First-principles data

| Compound | System | Functional | Remark | Lower bound on log10 of the TiN(100):SiO2 uptake-rate ratio at 150 °C | Upper end of the estimated range of log10 of the TiN(100)-to-SiO2 uptake rate ratio at 150 °C |
|---|---|---|---|---|---|
| bare TiN(100) versus amorphous SiO2 with 4.1 OH per nm² | initial uptake of bis(acetylacetonato)dicarbonylruthenium with no inhibitor, precursor at 10 Pa | transition-state theory on r2SCAN+rVV10 (no better than guessing on published processes) | this method missed its lab check on sticking probabilities; first steps on ideal surfaces, not a film's selectivity; one patch of a glass that a learned potential made; the limits are for a further step that takes 1 s or no time; the slab has a lower form; this approach missed its lab check on selectivity; uptake on SiO2 is rough; uptake on TiN(100) may be too high | 5.9 | 11.0 |